Formula	Space group	Method	Remark	Result
L12 triuranium silicide	-	r2SCAN meta-GGA	-	density of states within about 0.2 eV of the Fermi energy 1.722 states/eV per atom; average Fermi velocity 2.266 10⁵ m/s; total-energy difference E − E_Fmmm 28.83 meV per atom
In2CuAuSb4	P3m1	r2SCAN meta-GGA	doubtful	density of states within about 0.2 eV of the Fermi energy 0.431 states/eV per atom